DFT results

| formula | space group | method | result |
|---|---|---|---|
| ZnIn2SnP4 | Pmm2 | r2SCAN meta-GGA | total-energy difference E − E(ordered I$\bar{4}$2m) 28.30 meV per atom |
| PdMo$_3$ | Pm$\bar{3}$n | HISS | incompressibility 289 GPa |